{"compound": "4H-ZnSe", "space_group": "P63mc", "system": "(10-10) surface, 10.3 Å film", "method": "PBEsol", "E_surf [J/m2]": 0.48, "experiment": "ZnSe (F-43m): surface energy = 0.6 J/m² ((110) face, fracture energy, fracture experiments)"}
{"compound": "Ni2TlS2", "space_group": "I4/mmm", "system": "(100) surface, 5.6 Å film", "method": "PBEsol", "E_surf [J/m2]": 0.55}
{"compound": "beta-Sn3N4", "space_group": "P63/m", "system": "(0001) surface, 5.2 Å film", "method": "PET-OMAD-S+D3(BJ) (machine-learned potential)", "E_surf [J/m2]": 1.96}
{"compound": "Mg2SnSiN4", "space_group": "I-4", "system": "(100) surface, 7.1 Å film", "method": "PBEsol", "E_surf [J/m2]": 2.98}
{"compound": "ordered W0.5Mo0.5", "space_group": "Imma", "system": "(010) surface, 8.9 Å film", "method": "r2SCAN", "E_surf [J/m2]": 3.29}
{"compound": "α-Bi", "system": "(11-20) surface, 11.4 Å film", "method": "RPBE", "remark": "doubtful: it includes the strain energy of another functional's geometry", "E_surf [J/m2]": 0.26, "experiment": "Bi (phase not stated): mean surface energy = 0.55 J/m² (523 K, approximate value)"}
{"compound": "PdTeSe", "space_group": "P3m1", "system": "(11-20) surface, 7.8 Å film", "method": "PET-MAD-S 1.6 (machine-learned potential)", "E_surf [J/m2]": 0.69}
{"compound": "TiTaRu2", "space_group": "P4/mmm", "system": "(110) surface, 8.8 Å film", "method": "LDA", "remark": "doubtful: it includes the strain energy of another functional's geometry", "E_surf [J/m2]": 2.83}
{"compound": "AlPO4", "space_group": "I-4", "system": "(100) surface, 5.1 Å film", "method": "PET-OMat-S (machine-learned potential)", "E_surf [J/m2]": 0.54}
{"compound": "galena (PbS)", "system": "(110) surface, 6.4 Å film", "method": "PET-MAD-S 1.6 (machine-learned potential)", "E_surf [J/m2]": 0.68}
{"compound": "ZrCrRu2", "space_group": "P4/mmm", "system": "(110) surface, 6.7 Å film", "method": "RPBE", "remark": "doubtful: it includes the strain energy of another functional's geometry", "E_surf [J/m2]": 1.95}
{"compound": "In2AlN3", "space_group": "Cmc21", "system": "(100) surface, 15.4 Å film", "method": "PBE", "E_surf [J/m2]": 1.43}
{"compound": "Mg2AsCl", "space_group": "R3m", "system": "(11-20) surface, 6.5 Å film", "method": "LAK", "remark": "doubtful: it includes the strain energy of another functional's geometry", "E_surf [J/m2]": 0.31}
{"compound": "GaAl2P3", "space_group": "P3m1", "system": "(11-20) surface, 7.7 Å film", "method": "LDA", "E_surf [J/m2]": 1.05}
{"compound": "AgCuAl", "space_group": "Imm2", "system": "(010) surface, 7.9 Å film", "method": "PBE", "remark": "doubtful: it includes the strain energy of another functional's geometry", "E_surf [J/m2]": 1.41}
{"compound": "orthorhombic Sb2O3", "space_group": "Pccn", "system": "(001) surface, 5.4 Å film", "method": "PBEsol", "E_surf [J/m2]": 0.67}
{"compound": "TaV", "space_group": "P21/m", "system": "(100) surface, 11.0 Å film", "method": "PBE", "E_surf [J/m2]": 2.58}
{"compound": "FeCo2NiB2", "space_group": "Fmm2", "system": "(110) surface, 5.4 Å film", "method": "PBEsol", "E_surf [J/m2]": 2.84}
{"compound": "ordered HgS0.5Se0.5", "space_group": "P3m1", "system": "(11-20) surface, 4.3 Å film", "method": "LDA", "remark": "doubtful: it includes the strain energy of another functional's geometry", "E_surf [J/m2]": 0.23}
{"compound": "ordered TaAs0.5P0.5", "space_group": "Imm2", "system": "(010) surface, 8.5 Å film", "method": "PBEsol", "E_surf [J/m2]": 2.89}
{"compound": "M'-YTaO4", "system": "(010) surface, 5.5 Å film", "method": "PBE", "E_surf [J/m2]": 0.53}
{"compound": "CsCuCl2Br", "space_group": "Cmcm", "system": "(100) surface, 14.5 Å film", "method": "PET-OMat-S (machine-learned potential)", "E_surf [J/m2]": 0.11}
{"compound": "AgAl3", "space_group": "P-6m2", "system": "(11-20) surface, 4.3 Å film", "method": "EAM (force field)", "E_surf [J/m2]": 1.15}
{"compound": "Ga-I", "system": "(001) surface, 9.0 Å film", "method": "rSCAN", "remark": "doubtful: it includes the strain energy of another functional's geometry", "E_surf [J/m2]": 0.73, "experiment": "Ga (Cmce): mean surface energy = 0.77 J/m² (293 K)"}